Simulation summary

| formula | system | method | remark | ν̃_harm [1/cm] |
|---|---|---|---|---|
| hydroxylated α-cristobalite SiO2(101) (single silanols, 4.9 OH/nm²) | gain peak (mostly the O-H stretch of OH bonded to Hf and Si) in the infrared difference spectrum (after less before, reacting groups only, field normal to the surface, 20 cm-1 line width) of the step Hf-O-H* + Hf(NMe2)4 → Hf-O-Hf(NMe2)3* + HNMe2 (earlier: HfCl4 binds at O-H and loses Cl as HCl, then H2O replaces the grafted group's Cl with OH, releasing HCl (three times)), 1.6 nm² cell | r2SCAN+rVV10 | such values missed their lab check in r2SCAN+rVV10; the product may have lower forms | 3603 |